WCr22C6 (Fm-3m) | r²SCAN | mean atomic volume 10.6 Å3/atom
antiperovskite Co3CuN | r²SCAN | mean atomic volume 10.3 Å3/atom
Cs2Te2 (P6_3/mmc) | r2SCAN+rVV10 | mean atomic volume 50.0 Å3/atom
Hf2Co3Ni4 (C2/m) | r²SCAN | mean atomic volume 12.6 Å3/atom
Hf3Se4 (P63/m) | r²SCAN | mean atomic volume 24.3 Å3/atom
TiRhSb (P4/nmm) | r2SCANh | mean atomic volume 17.5 Å3/atom
HfMn (Fd-3m) | r²SCAN | mean atomic volume 17.6 Å3/atom
HgZn2S3 (Fdd2) | r2SCAN+rVV10 | mean atomic volume 21.2 Å3/atom